Q: What does r²SCAN give for La2 Ni12 Si5 in R-3m, no. 166 (spin-paired calculation)?
A: The average volume per atom is 12.9 Å^3/atom.

Task: estimate the r²SCAN result for Au1 K3 O2 in Ibam, no. 72.
Answer: calculated electronic band gap 2.52 eV

Q: What does PBE give for Au2 Ba1 Ca1 Ge2 in P-3m1, no. 164?
A: The net magnetization is 0.00 μB/atom.

Task: estimate the r2SCAN+U result for As3 Fe1 O6 in R3c, no. 161 (remark: the magnetic order is undecided).
Answer: net magnetization 0.00 μB/atom

Task: estimate the r2SCAN+rVV10 result for Sb2S3 in Ama2.
Answer: formation energy from the elements -0.28 eV atom⁻¹
When Sb2S3 (Pnma) is measured, the formation enthalpy is -35.7 kcal/mol (291 K).

Q: What does r2SCAN+rVV10 give for B2 Pd1 S4 in P4_2/mnm, no. 136?
A: The average volume per atom is 15.7 Å^3/atom.

Q: What does r²SCAN give for CaAlH5 (calcium pentahydridoaluminate) in C2/c, no. 15?
A: The net magnetization is 0.00 μB/atom.

Task: estimate the r²SCAN result for Ag1 F6 Ga1 Tl2 in Fm-3m, no. 225.
Answer: formation energy from the elements -2.23 eV atom⁻¹